Simulation summary

monoclinic HfO$_2$, $\mathrm{Mo_{Hf}}$ defect, total magnetization (μB): 1 for q = -3, 0 for q = -4, metastable minimum for q = -3
functional: HISS + one-dimensional multiphonon theory with HSE06 coupling
remark: one charge is never the lowest (negative U); the repulsion is overstated; such values missed their lab check badly, and real capture can be far faster
electron trapping cross-section at 300 K, direct multiphonon mechanism, trap charge -3 before capture: 1.1e-23 cm²